Simulation summary

formula	space group	theory	remark	net magnetization [μ_B/atom]
Na₃PoF	No. 221	r2SCAN+rVV10	-	0.00
Ag₂HgSnTeS₃	No. 8	r2SCAN+rVV10	-	0.00
Mg₂CdZnTe₄	No. 111	r2SCAN+rVV10	-	0.00
Ta₂NbC₂P	No. 194	r2SCAN	-	0.00
Mn₆Ge	No. 2	r2SCAN	-	0.00
Sn₃O₂F₂	No. 36	r2SCAN+rVV10	-	0.00
Zr₄C₂SCl₃	No. 164	r2SCAN	-	0.00
MgV₂O₄(OH)₂	No. 62	r2SCAN	the magnetic order is undecided	0.00
Sr₂AgAlAs₂Se	No. 10	HSE06	-	0.00
Co35BO35N	Pm	r2SCAN+U	-	0.00
HfTaNbC3	P3m1	r2SCAN	-	0.00
TaMnAl6	P4/mmm	r2SCAN	-	0.23
Hg₄CdTe₅	No. 46	r2SCAN+rVV10	-	0.00
Al₃Si₁₁C₁₀N₄	No. 115	PBEsol	-	0.00
AgBi₂O₆	No. 136	PBEsol	the magnetic order is undecided	0.05
AgHgVO4	Fdd2	r2SCAN	-	0.00